According to DFT (r2SCAN), HfAlYCaO$_6$(11$\bar{2}$) surface (P$\bar{1}$) has a surface formation energy of 1.6 J/m2. At the DFT (r2SCAN) level, Ho$_3$As$_5$O$_{12}$(4$\bar{3}$$\bar{1}$1) surface (R3) (remark: perhaps lowered by a distortion) shows a surface formation energy of 0.7 J/m2.